Relaxed structures from a DFT study of these cases:
- Sc in place of one Si atom 0.4 Å below the Sc-terminated ScSi(010) surface; axes c < a < b
- Sc in place of one Si atom 2.1 Å below the Sc-terminated ScSi(010) surface; axes c < a < b
- Sc in place of one Si atom 5.4 Å below the Sc-terminated ScSi(010) surface; axes c < a < b

They can include metastable forms, forms that only their symmetry keeps from distorting, and reference structures, such as a clean host or a free molecule. Many lattices were held, and may come from another functional. Learned potentials proposed many of the starting structures, and made any amorphous part.

A slab (25 Sc and 23 Si atoms), relaxed in rev-vdW-DF2 with the first 16 atoms held:
48
Lattice="7.9506 0 0 -3.9753 7.3165 0 0 0 26.1" pbc="T T F"
Sc 1.988 2.744 5.5
Sc 5.963 2.744 5.5
Sc -1.988 6.402 5.5
Sc 1.988 6.402 5.5
Si 0 0.915 6.062
Si 3.975 0.915 6.062
Si 0 4.573 6.062
Si 3.975 4.573 6.062
Si 0 2.744 7.682
Si 3.975 2.744 7.682
Si 0 6.402 7.682
Si 3.975 6.402 7.682
Sc 1.988 0.915 8.244
Sc 5.963 0.915 8.244
Sc -1.988 4.573 8.244
Sc 1.988 4.573 8.244
Sc -0.002 2.745 10.433
Sc 3.973 2.741 10.433
Sc -0.002 6.401 10.432
Sc 3.973 6.401 10.429
Si 1.98 0.913 10.995
Si 5.966 0.913 10.996
Si -1.996 4.573 10.996
Si 1.991 4.573 10.996
Si 1.985 2.743 12.608
Si 5.96 2.743 12.608
Si -2.002 6.401 12.603
Si 1.997 6.401 12.604
Sc -0.003 0.92 13.217
Sc 3.973 0.913 13.161
Sc -0.003 4.573 13.16
Sc 3.973 4.567 13.217
Sc 1.984 2.743 15.359
Sc 5.959 2.743 15.359
Sc -1.972 6.402 15.359
Sc 1.964 6.402 15.359
Si 3.972 0.937 15.877
Si -0.004 4.55 15.877
Si -0.004 0.777 16.081
Si 3.971 4.71 16.08
Si -0.003 6.402 17.528
Si -0.004 2.647 17.588
Si 3.972 2.84 17.587
Sc 2.116 0.984 17.992
Sc 5.827 0.984 17.992
Sc -1.859 4.504 17.992
Sc 1.851 4.503 17.992
Sc 3.971 6.401 18.32

A slab (25 Sc and 23 Si atoms), relaxed in rev-vdW-DF2 with the first 16 atoms held:
48
Lattice="7.9506 0 0 -3.9753 7.3165 0 0 0 26.1" pbc="T T F"
Sc 1.988 2.744 5.5
Sc 5.963 2.744 5.5
Sc -1.988 6.402 5.5
Sc 1.988 6.402 5.5
Si 0 0.915 6.062
Si 3.975 0.915 6.062
Si 0 4.573 6.062
Si 3.975 4.573 6.062
Si 0 2.744 7.682
Si 3.975 2.744 7.682
Si 0 6.402 7.682
Si 3.975 6.402 7.682
Sc 1.988 0.915 8.244
Sc 5.963 0.915 8.244
Sc -1.988 4.573 8.244
Sc 1.988 4.573 8.244
Sc -0.002 2.723 10.425
Sc 3.974 2.743 10.429
Sc -0.002 6.423 10.426
Sc 3.973 6.403 10.429
Si 1.986 0.915 11.004
Si 5.961 0.915 11.004
Si -1.961 4.573 10.999
Si 1.957 4.573 10.999
Si 1.965 2.734 12.616
Si 5.981 2.733 12.616
Si -1.967 6.414 12.615
Si 1.962 6.413 12.615
Sc 3.973 4.577 12.99
Sc -0.003 0.866 13.235
Sc 3.972 0.963 13.238
Sc -0.003 4.571 13.229
Sc 1.842 2.628 15.404
Sc 6.1 2.628 15.404
Sc -1.862 6.494 15.407
Sc 1.853 6.495 15.407
Sc 3.97 4.534 15.836
Si -0.005 0.771 16.011
Si 3.97 1.044 16.013
Si -0.005 4.566 16.001
Si -0.005 2.714 17.661
Si -0.005 6.412 17.659
Si 3.97 6.398 17.748
Si 3.97 2.717 17.781
Sc 1.98 0.903 18.117
Sc 5.961 0.903 18.117
Sc -1.977 4.564 18.089
Sc 1.967 4.564 18.089

A slab (25 Sc and 23 Si atoms), relaxed in rev-vdW-DF2 with the first 16 atoms held:
48
Lattice="7.9506 0 0 -3.9753 7.3165 0 0 0 26.1" pbc="T T F"
Sc 1.988 2.744 5.5
Sc 5.963 2.744 5.5
Sc -1.988 6.402 5.5
Sc 1.988 6.402 5.5
Si 0 0.915 6.062
Si 3.975 0.915 6.062
Si 0 4.573 6.062
Si 3.975 4.573 6.062
Si 0 2.744 7.682
Si 3.975 2.744 7.682
Si 0 6.402 7.682
Si 3.975 6.402 7.682
Sc 1.988 0.915 8.244
Sc 5.963 0.915 8.244
Sc -1.988 4.573 8.244
Sc 1.988 4.573 8.244
Sc -0.001 2.74 10.416
Sc 3.974 2.743 10.431
Sc -0.001 6.408 10.44
Sc 3.974 6.393 10.446
Si 1.98 0.9 10.992
Si 5.969 0.9 10.993
Si -1.982 4.584 11.002
Si 1.979 4.584 11.002
Si 1.974 2.741 12.557
Si 5.975 2.74 12.557
Si -1.988 6.403 12.645
Si 1.986 6.403 12.645
Sc -0.001 0.902 13.206
Sc 3.974 0.947 13.2
Sc 3.974 4.545 13.211
Sc -0.001 4.576 13.204
Sc 1.758 2.754 15.251
Sc 6.189 2.755 15.251
Sc -1.995 6.476 15.453
Sc 1.991 6.476 15.453
Si 3.974 1.191 15.931
Si -0.003 0.901 16.036
Si -0.002 4.721 16.025
Sc 3.973 3.928 16.545
Si -0.002 2.886 17.589
Si -0.002 6.613 17.592
Si 3.973 6.503 17.712
Sc 2.108 1.223 18.101
Sc 5.838 1.223 18.102
Sc -1.876 4.761 18.339
Sc 1.872 4.761 18.339
Si 3.973 3.024 19.06

A slab (25 Sc and 23 Si atoms), relaxed in rev-vdW-DF2 with the first 16 atoms held:
48
Lattice="7.9506 0 0 -3.9753 7.3165 0 0 0 26.1" pbc="T T F"
Sc 1.988 2.744 5.5
Sc 5.963 2.744 5.5
Sc -1.988 6.402 5.5
Sc 1.988 6.402 5.5
Si 0 0.915 6.062
Si 3.975 0.915 6.062
Si 0 4.573 6.062
Si 3.975 4.573 6.062
Si 0 2.744 7.682
Si 3.975 2.744 7.682
Si 0 6.402 7.682
Si 3.975 6.402 7.682
Sc 1.988 0.915 8.244
Sc 5.963 0.915 8.244
Sc -1.988 4.573 8.244
Sc 1.988 4.573 8.244
Sc -0.002 6.402 10.424
Sc 3.973 6.402 10.424
Sc -0.021 2.744 10.451
Sc 3.992 2.744 10.45
Si 1.985 0.936 10.983
Si 5.96 0.9 11.019
Si -1.99 4.587 11.018
Si 1.985 4.55 10.984
Si 5.96 2.744 12.63
Si 1.984 6.299 12.609
Si -1.99 6.505 12.61
Sc 1.986 2.741 12.885
Sc -0.133 0.803 13.24
Sc 4.103 0.803 13.24
Sc -0.132 4.684 13.239
Sc 4.102 4.685 13.239
Sc 5.959 2.745 15.429
Sc -1.992 6.45 15.409
Sc 1.984 6.358 15.409
Sc 1.983 2.746 15.686
Si -0.021 0.906 16.018
Si 3.987 0.906 16.018
Si -0.021 4.586 16.018
Si 3.987 4.585 16.017
Si -0.037 2.746 17.707
Si 4.003 2.746 17.708
Si -0.004 6.404 17.688
Si 3.971 6.404 17.688
Sc 1.983 0.916 18.101
Sc 5.959 0.893 18.101
Sc -1.992 4.599 18.1
Sc 1.983 4.576 18.101
